Calculations on a surface O atom (bonded to 3 Zn, and to N of the adsorbate; 1.7 Å below the adsorbate-free surface's top heavy atom) beside reacted NF3 (split into NO (with O from the slab, on O), F (on In and Zn) and 2 × F (on Ga)) on pristine surface of amorphous InGaZnO₄ (surface coverage 0.86 nm⁻²) with r²SCAN on r²SCAN+rVV10 geometries (remark: one small patch, and a learned potential made the glass; other products may be lower; less sure, as electrons probably drifted into a level that the hole pulls down) yield a Bader charge of O (with the core hole, counting its charge) of -0.59 e.
With r²SCAN on r²SCAN+rVV10 geometries, we obtain for a surface O atom (bonded to 3 Mo, and to Mo of the adsorbate; level with the adsorbate-free surface's top heavy atom; one of 2 alike) beside reacted MoOCl4 (split into Cl3MoO (on Mo and O) and Cl (on Mo)) on Mo(110) slab with a p(2×1) array of O adatoms in threefold-coordinated hollows (½ monolayer) (surface coverage 0.89 nm⁻²) (remark: other products may be lower) a Bader charge of O (ground state) of -1.16 e, a Bader charge of O (with the core hole, counting its charge) of -0.79 e and a range of the initial-state O 1s shifts over the like atoms (highest less lowest) of 0.34 eV.
With r²SCAN on r²SCAN+rVV10 geometries, we obtain for an O atom (in CO; bonded to C; one of 2 alike) of reacted W(CO)6 (split into C4O4W (on Ir and O) and 2 × CO (on Ir)) on Ir(111), with a quarter layer of O in fcc hollows (2×2) (coverage 0.98 per nm²) (remark: other products may be lower) a Bader charge of O (ground state) of -1.10 e, a Bader charge of O (with the core hole, counting its charge) of -0.69 e and an adsorbate's gain of Bader electrons with the core hole (which overstates the charge transfer) of 0.96.
Calculations on Al on Zr's site next to N on O's site in monoclinic ZrO2 [P21/c] (charge +2, on the O site with 3 Zr at 2.05 to 2.16 Å) with DFT (r2SCAN) yield a Bader charge of O (mean over 2 atoms 1.9 Å from the defect's centre) of -0.90 e, a Bader charge of O (mean over 2 atoms 2.4 Å from the defect's centre) of -1.44 e, a Bader charge of Zr (one atom 2.7 Å from the defect's centre) of 2.61 e, a Bader charge of O (mean over 2 atoms 2.8 Å from the defect's centre) of -1.46 e, a Bader charge of O (mean over 2 atoms 3.1 Å from the defect's centre) of -1.31 e and a Bader charge of O (mean over 2 atoms 3.4 Å from the defect's centre) of -1.33 e.
Calculations on a surface O atom (bonded to H and Si, and to Al of the adsorbate; donating an H bond to O; 1.5 Å below the adsorbate-free surface's top heavy atom) beside the adsorbed product of the step O-H* + O-AlMe(OiPr)* → (O)2Al(OiPr)* + CH4 (earlier: AlMe2(OiPr) monomer binds at O-H and loses Me as CH4) on am-SiO₂ with a surface OH concentration of 4.1 per nm² (surface coverage 0.69 nm⁻²) with r²SCAN on r²SCAN+rVV10 geometries (remark: one small patch, and a learned potential made the glass; the surface is metastable, as it has a lower form; the product may have lower forms) yield a Bader charge of O (ground state) of -1.54 e and a Bader charge of O (with the core hole, counting its charge) of -1.09 e.
With r²SCAN on r²SCAN+rVV10 geometries, we obtain for an O atom (bonded to C and Si; one of 4 alike) of gaseous tetramethoxysilane (Si(OMe)4) (in the isolated-molecule limit) a Bader charge of O (ground state) of -1.38 e and a Bader charge of O (with the core hole, counting its charge) of -0.76 e.
With DFT (r2SCAN), we obtain for Cl on O's site in bixbyite In2O3 [Ia-3] (charge +1) a Bader charge of O (one atom 4.5 Å from the defect's centre) of -1.28 e.
Calculations on the hydrogen-tin pair (Hᵢ–Sn_Hf) in baddeleyite-type hafnium oxide (charge -1, atom: O with 2 Hf at 2.04 to 2.08 Å and 1 Sn at 2.15 Å, 2.1 Å from the defect) with DFT (r2SCAN) yield a Bader charge of O (ground state) of -1.30 e and a change in the Bader charge of O (from the perfect crystal) of -0.01 e.
With r²SCAN on r²SCAN+rVV10 geometries, we obtain for an O atom (in C4H10AlO; bonded to C and Al; accepting an H bond from O) of the adsorbed product of the step O-H* + AlMe2(OiPr) → O-AlMe(OiPr)* + CH4 on hydroxylated α-Al₂O₃(0001) (15.3 bridging OH/nm²) (surface coverage 0.73 nm⁻²) (remark: the product may have lower forms) a Bader charge of O (ground state) of -1.38 e, a Bader charge of O (with the core hole, counting its charge) of -0.78 e and an adsorbate's gain of Bader electrons with the core hole (which overstates the charge transfer) of 0.12.
Calculations on an O atom (in C5HF6O2, which has no bond to the surface; bonded to C; accepting an H bond from N; one of 2 alike) of reacted hexafluoroacetylacetone (enol) (split into C5HF6O2 (with no bond to the surface) and H (on N)) on NH₂/NH₃-terminated AlN(0001) (3:1, one adsorbate on each top Al atom) (surface coverage 1.00 nm⁻²) with r²SCAN on r²SCAN+rVV10 geometries (remark: the slab has an unscreened polarization field; other products may be lower) yield a Bader charge of O (ground state) of -1.17 e, a Bader charge of O (with the core hole, counting its charge) of -0.70 e, an adsorbate's gain of Bader electrons with the core hole (which overstates the charge transfer) of 0.09 and a range of the initial-state O 1s shifts over the like atoms (highest less lowest) of 0.16 eV.
With DFT (r2SCAN), we obtain for the vacancy-oxygen pair (V_C–O_C) in 4H-silicon carbide (4H polytype, charge 0, on the C site with 4 Si at 1.89 Å and the C site with 4 Si at 1.88 to 1.90 Å, atom: O with 3 Si at 1.84 to 1.85 Å, part of the defect) (remark: the vacancy's electrons may be shared out unevenly) a Bader charge of O (ground state) of -1.68 e.
Calculations on O replacing Si at a stacking fault with (001) fault plane in TiSi₂ (titanium disilicide) [Fddd, orthorhombic] (displacement vector 1/4[110], lattice parameters b < a < c) with DFT (r2SCAN) yield a Bader charge of O (on the site nearest the fault plane) of -1.42 e, a distance from O to its nearest atom (on the site nearest the fault plane) of 1.801 Å, a Bader charge of O (far from the fault) of -1.42 e, a distance from O to its nearest atom (far from the fault) of 1.798 Å and a relaxation volume (far from the fault) of -0.7 Å³.
With DFT (r2SCAN), we obtain for Sb on Sn's site next to Zn on Sn's site in rutile SnO2 [P42/mnm] (charge -1) a Bader charge of O (mean over 2 atoms 1.3 Å from the defect's centre) of -1.27 e, a Bader charge of O (mean over 4 atoms 2.6 Å from the defect's centre) of -1.27 e, a Bader charge of O (mean over 2 atoms 3.4 Å from the defect's centre) of -1.29 e, a Bader charge of O (mean over 2 atoms 3.5 Å from the defect's centre) of -1.28 e, a Bader charge of O (mean over 2 atoms 3.9 Å from the defect's centre) of -1.29 e and a Bader charge of Sn (one atom 4.6 Å from the defect's centre) of 2.57 e.
With DFT (r2SCAN), we obtain for nitrogen replacing oxygen (N_O) in β-gallium oxide (net charge +1, at the O lattice position having 3 Ga atoms 1.84 to 1.94 Å away) a Bader charge of O (one atom 1.6 Å from the defect's centre) of -0.92 e, a Bader charge of Ga (mean over 2 atoms 2.0 Å from the defect's centre, the lower in value of 2 sorts there) of 1.84 e, a Bader charge of Ga (one atom 2.0 Å from the defect's centre, the higher in value of 2 sorts there) of 1.95 e, a Bader charge of O (mean over 2 atoms 2.7 Å from the defect's centre) of -1.30 e, a Bader charge of O (mean over 2 atoms 2.8 Å from the defect's centre) of -1.30 e and a Bader charge of Ga (mean over 2 atoms 2.9 Å from the defect's centre) of 1.89 e.
With DFT (r2SCAN), we obtain for oxygen on the nitrogen site at the (10-10) inversion domain boundary (IDB*) in InN (indium nitride) [P6₃mc, hexagonal] (q = +1) a Bader charge of O (on the site nearest the fault plane) of -1.32 e, a distance from O to its nearest atom (on the site nearest the fault plane) of 2.203 Å, a Bader charge of O (far from the fault) of -1.31 e and a distance from O to its nearest atom (far from the fault) of 2.231 Å.
Calculations on a silicon–oxygen divacancy (V_Si–V_O) in hafnon (hafnium silicate) (charge -2, atom: O with 2 Hf at 1.96 Å, 1.8 Å from the defect) with DFT (r2SCAN) yield a Bader charge of O (ground state) of -1.17 e and a change in the Bader charge of O (from the perfect crystal) of 0.31 e.
Calculations on O on Se's site next to interstitial H in 2H-WSe2 [P63/mmc] (2H polytype, at the measured lattice, charge +1, atom: O with 1 H at 0.97 Å and 3 W at 2.19 Å, part of the defect) with DFT (r2SCAN) yield a Bader charge of O (ground state) of -1.29 e.
With DFT (r2SCAN), we obtain for the oxygen interstitial (Oᵢ) in RuAl (ruthenium aluminide) [Pm-3m, cubic] (isostructural with CsCl, 108 atomic sites per supercell) a Bader charge of O of -1.42 e, a shortest O-Al distance of 1.81 Å, a coordination number of O of 6, a relaxation volume of 7.8 Å³, a lowest principal value of the elastic dipole tensor of 9.2 eV and a middle principal value of the elastic dipole tensor of 9.2 eV.
Calculations on tin replacing silicon (Sn_Si) in sinoite (disilicon dinitride oxide) (q = 0) with DFT (r2SCAN) yield a Bader charge of O (one atom 1.9 Å from the defect's centre) of -1.45 e, a Bader charge of N (mean over 3 atoms 2.0 Å from the defect's centre) of -2.07 e, a Bader charge of Si (mean over 5 atoms 3.1 Å from the defect's centre) of 3.13 e, a Bader charge of N (mean over 2 atoms 3.2 Å from the defect's centre) of -2.31 e, a Bader charge of Si (mean over 2 atoms 3.2 Å from the defect's centre) of 3.12 e and a Bader charge of O (one atom 3.3 Å from the defect's centre) of -1.64 e.
With r²SCAN on r²SCAN+rVV10 geometries, we obtain for an O atom (in C6O6W; bonded to C; 5.8 Å above the adsorbate-free surface's top heavy atom) of reacted W(CO)6 (turned into C6H2NO6W (with NH2 from the slab, on Si)) on (0001) surface of β-Si₃N₄ with NH₂ and NH coverages of 6.0 and 6.0 nm⁻² (surface coverage 0.67 nm⁻²) (remark: other products may be lower) a Bader charge of O (ground state) of -1.16 e, a Bader charge of O (with the core hole, counting its charge) of -0.69 e and an adsorbate's gain of Bader electrons with the core hole (which overstates the charge transfer) of 0.14.
Calculations on Na on Zn's site next to a vacancy of O in wurtzite ZnO [P63mc] (charge -1, atom: O with 3 Zn at 1.92 to 1.93 Å and 1 Na at 2.17 Å, 2.2 Å from the defect) with DFT (r2SCAN) (remark: the vacancy's electrons may be shared out unevenly) yield a Bader charge of O (ground state) of -1.30 e and a change in the Bader charge of O (from the perfect crystal) of -0.03 e.
With r²SCAN on r²SCAN+rVV10 geometries, we obtain for an O atom (in C6H5CoO; bonded to C, and to Rh of the surface) of the adsorbed product of the step CoCp(CO)2 → Co(C5H5)(CO)* + CO* on bare Rh(111) (coverage 1.01 per nm²) (remark: the product may have lower forms) a Bader charge of O (ground state) of -1.12 e, a Bader charge of O (with the core hole, counting its charge) of -0.75 e and an adsorbate's gain of Bader electrons with the core hole (which overstates the charge transfer) of 0.85.
With r²SCAN on r²SCAN+rVV10 geometries, we obtain for an O atom (bonded to C, and to Ta of the surface; accepting an H bond from O) of intact adsorbed acetylacetone (enol) on distorted cubic TaN(100) without adsorbates (surface coverage 0.65 nm⁻²) (remark: the thin slab distorts; the surface is metastable, as it has a lower form; at best metastable, as a reacted form is lower) a Bader charge of O (ground state) of -1.24 e, a Bader charge of O (with the core hole, counting its charge) of -0.75 e and an adsorbate's gain of Bader electrons with the core hole (which overstates the charge transfer) of 0.50.
With DFT (r2SCAN), we obtain for O trapped at a vacancy of Rh in RhAl [Pm-3m] (O next to 4 Al and 1 Rh) a Bader charge of O of -1.66 e and a Bader volume of O of 11.5 Å³.